DFT results

Formula; Case; Method; Remark; Result
tetragonal (P42/nmc) ZrO2 with Er on 6.25% of the cation sites and compensating vacancies on 1.56% of the O sites; clamped to the polar phase's (111) plane at 0% biaxial strain, in its own lowest orientation, one quasi-random Zr30Er2O63 cell; DFT-LDA; the same calculation in r2SCAN+rVV10 missed its lab check; "mean static permittivity (at fixed strain) 36.5; static permittivity normal to the film (at fixed strain, with its fourfold axis at about 55° to the film's normal) 34.5; lowest principal static permittivity (at fixed strain) 22.6; middle principal static permittivity (at fixed strain) 42.3; highest principal static permittivity (at fixed strain) 44.6"
an isolated pair of neutral As and Sb atoms; lowest electronic state found; scalar-relativistic r2SCAN; -; "energy of the next electron configuration found above the lowest (0.8 Å apart) 0.44 eV; energy of the next electron configuration found above the lowest (0.9 Å apart) 0.84 eV"
pseudomorphic Rh on Au(111); -; RPBE; the same calculation in r2SCAN+rVV10 missed its lab check on wetting; "energy per atom to add monolayer 1 from the unstrained bulk metal (negative if it wets) 1.06 eV; energy per atom to add monolayer 2 from the unstrained bulk metal 0.07 eV; energy per atom to add monolayer 3 from the unstrained bulk metal 0.20 eV; change in surface energy from the first monolayer, against the bulk metal 2.23 J/m²; binding energy per atom of the first monolayer against free atoms (positive if bound) 3.92 eV; energy per atom to bury the first monolayer under the substrate's top layer -0.51 eV"
monoclinic (P21/c) HfO2 with La on 6.25% of the cation sites and Nb on 6.25% of the cation sites; clamped to the polar phase's (001) plane at 0% biaxial strain, in its own lowest orientation, one quasi-random Hf28La2Nb2O64 cell; r2SCAN+rVV10; not checked against measurements; "shortest edge of the pseudocubic cell 5.058 Å; middle edge of the pseudocubic cell 5.257 Å; longest edge of the pseudocubic cell 5.265 Å"
bare TiN(100) slab; "reaction [C4H9S]* + WCl5 → Cl* + [C4H9S]WCl4 at a full inhibitor layer of butanethiol (bound by BuSH → C4H9S* + ½ H2; 5.6 per nm²), at a gas pressure of 10 Pa, in a 1.78 nm² simulation cell"; transition-state theory on optB88-vdW//r2SCAN+rVV10; "not checked against measurements; from a constrained structure, not a true saddle; other bonds change too; the reference layer relaxed to a lower form; the top may be a constrained point on the way into the layer; with estimated vibrations"; "Arrhenius activation energy of the reaction from the adsorbed state (400 °C) 2.81 eV; log10 of the rate constant of the reaction from the adsorbed state in s⁻¹ (400 °C) -8.9; log10 of the reaction probability per collision (400 °C) -21.4"
4H-SiC; Ti at an interstitial site (Tiᵢ), minimum-energy configuration at every charge state; r2SCAN meta-GGA; not checked against measurements; "lowest principal value of the elastic dipole (positive if it expands the crystal) (charge +2, Fermi level at the valence band top) 8.9 eV; middle principal value of the elastic dipole (positive if it expands the crystal) (charge +2, Fermi level at the valence band top) 23.0 eV; highest principal value of the elastic dipole (positive if it expands the crystal) (charge +2, Fermi level at the valence band top) 23.0 eV"
Si (Fd-3m) with B on 0.463% of the Si sites (2.3×10²⁰ cm⁻³); periodic array of neutral dopants, at the undoped r2SCAN lattice, no spin-orbit coupling; LAK on r2SCAN geometries; not checked against measurements; number of free holes per dopant 1
cyclo[C(CH₂CH₃)(O)CHCHCHCH](ads) + O(ads) → cyclo[C(CH₂CH₃)(O)CHCCHCH](ads) + OH(ads) on Rh(211); -; RPBE//rev-vdW-DF2; a lower minimum lies just before the saddle; activation barrier from the separately adsorbed reactants 1.12 eV